r2SCAN with semicore states gives an O atom (bonded to 1 In and 3 Zn at 1.92 to 2.17 Å) in low-density a-InGaZnO₄ model with ρ = 5.24 g·cm⁻³ (defect-free, quenched sample 5) (remark: such values missed their lab check; a learned potential made the glass) an oxygen-17 quadrupolar coupling C_Q of -2.19 MHz.
r2SCAN meta-GGA predicts that an O atom (bonded to 1 In and 2 Ga; 3.60 Å from the defect) at interstitial H (charge +1; as a hydroxyl; nearest metals Ga at 2.5 Å, In at 2.7 Å, In at 3.0 Å, In at 3.3 Å and Zn at 3.5 Å) in a-In–Ga–Zn–O with cation ratio In:Ga:Zn = 2:1:1 (remark: such values missed their lab check; a learned potential made the glass) has an oxygen-17 quadrupolar coupling C_Q of 5.07 MHz and an asymmetry ηQ of the quadrupole coupling tensor of 0.43.
r2SCAN meta-GGA predicts that an O atom (bonded to 1 Ga and 2 Zn; 3.99 Å from the defect) at interstitial H (charge +1; as a hydroxyl; nearest metals Zn at 2.3 Å, Ga at 2.4 Å, Ga at 2.8 Å, Zn at 3.0 Å and Zn at 3.1 Å) in amorphous Ga-Zn oxide (Ga:Zn = 1:2) (remark: such values missed their lab check; a learned potential made the glass; includes a lasting rearrangement of the glass) has an oxygen-17 quadrupolar coupling C_Q of 5.06 MHz and an asymmetry ηQ of the quadrupole coupling tensor of 0.36.
HSE06 on r2SCAN geometries predicts that an O atom (bonded to 1 In, 1 Ga and 1 Zn at 1.84 to 2.20 Å) in a-In–Ga–Zn–O with cation ratio In:Ga:Zn = 2:2:1 (defect-free, quenched sample 7) (remark: such values missed their lab check; a learned potential made the glass) has an oxygen-17 quadrupolar coupling C_Q of -3.39 MHz.
LAK on r2SCAN geometries predicts that an O atom (bonded to 2 Ga and 1 Zn; to 1 In, 2 Ga and 1 Zn without the defect; 2.19 Å from the defect) at an O vacancy (charge +2; the missing O was bonded to 1 In, 2 Ga and 1 Zn; nearest metals In at 2.2 Å, Ga at 2.2 Å, Ga at 2.4 Å, Zn at 3.1 Å and Ga at 3.2 Å) in amorphous In-Ga-Zn oxide (In:Ga:Zn = 4:2:3) (remark: such values missed their lab check; a learned potential made the glass; the structure isn't a minimum in HSE06) has an oxygen-17 quadrupolar coupling C_Q of 4.77 MHz.
HSE06 on r2SCAN geometries gives an O atom (bonded to 3 In; 3.04 Å from the defect) at interstitial H (charge +1; as a hydroxyl; nearest metals In at 2.6 Å, In at 2.7 Å, In at 2.8 Å, Ga at 3.0 Å and In at 3.2 Å) in a-In–Ga–Zn–O with cation ratio In:Ga:Zn = 10:1:1 (remark: such values missed their lab check; a learned potential made the glass) an oxygen-17 quadrupolar coupling C_Q of 5.67 MHz.
LAK on r2SCAN geometries predicts that an O atom (bonded to 1 In, 1 Ga and 1 Zn; to 1 In, 2 Ga and 1 Zn without the defect; 3.07 Å from the defect) at an O vacancy (charge +2; the missing O was bonded to 1 In, 1 Ga and 1 Zn; nearest metals Zn at 2.4 Å, In at 2.5 Å, Ga at 2.8 Å, Zn at 3.1 Å and Zn at 3.3 Å) in a-In–Ga–Zn–O with cation ratio In:Ga:Zn = 1:3:2 (remark: such values missed their lab check; a learned potential made the glass) has an oxygen-17 quadrupolar coupling C_Q of -3.57 MHz.
HSE06 on r2SCAN geometries gives an O atom (bonded to 1 In and 3 Zn at 1.91 to 2.12 Å) in a-InZnO (In:Zn = 1:2) (defect-free, quenched sample 1) (remark: such values missed their lab check; a learned potential made the glass) an oxygen-17 quadrupolar coupling C_Q of 2.90 MHz.
HSE06 on r2SCAN geometries predicts that an O atom (bonded to 4 Zn; 3.55 Å from the defect) at an O vacancy (charge +2; the missing O was bonded to 2 In and 2 Zn; nearest metals In at 2.2 Å, Zn at 2.5 Å, Zn at 2.5 Å, In at 2.7 Å and In at 3.2 Å) in a-InZnO (In:Zn = 1:3) (remark: such values missed their lab check; a learned potential made the glass) has an oxygen-17 quadrupolar coupling C_Q of 5.22 MHz.
LAK on r2SCAN geometries gives an O atom (bonded to 2 In, 1 Ga and 1 Zn; 2.71 Å from the defect) at an O vacancy holding one H (charge +1; as H on metal; the missing O was bonded to 2 Ga and 1 Zn; nearest metals Ga at 1.8 Å, Zn at 2.1 Å, Ga at 2.3 Å, Zn at 2.9 Å and In at 3.2 Å) in a-In–Ga–Zn–O with cation ratio In:Ga:Zn = 2:1:2 (remark: such values missed their lab check; a learned potential made the glass) an oxygen-17 quadrupolar coupling C_Q of -2.39 MHz.
LAK on r2SCAN geometries predicts that an O atom (bonded to 4 In; 3.30 Å from the defect) at interstitial H (charge -1; as H on metal; nearest metals In at 1.9 Å, In at 2.0 Å, In at 2.8 Å, In at 2.8 Å and In at 3.1 Å) in amorphous In2O3 (remark: such values missed their lab check; a learned potential made the glass; usually not the lowest form at this charge; includes a lasting rearrangement of the glass) has an oxygen-17 quadrupolar coupling C_Q of -1.46 MHz.
r2SCAN meta-GGA predicts that an O atom (bonded to 3 In and 1 Zn at 1.95 to 2.56 Å) in a-InZnO (In:Zn = 5:1) (defect-free, quenched sample 1) (remark: such values missed their lab check; a learned potential made the glass) has an oxygen-17 quadrupolar coupling C_Q of 2.43 MHz and an asymmetry ηQ of the quadrupole coupling tensor of 0.83.